First-principles data

Within r²SCAN+rVV10, amorphous H4.7N51.9Si43.4 (2.8 g/cm3) (remark: a learned potential made the glass) is found to have a specific heat capacity in the harmonic approximation at 500 K of 0.986 kJ/(kg K) and a specific heat capacity in the harmonic approximation at 600 K of 1.06 kJ/(kg K).

Within r²SCAN+rVV10, amorphous SnO2-ZnO-In2O3 (molar ratio 79.4:14.8:5.8) (remark: a learned potential made the glass) is found to have a specific heat capacity in the harmonic approximation at 500 K of 0.448 kJ/(kg K) and a specific heat capacity in the harmonic approximation at 600 K of 0.463 kJ/(kg K).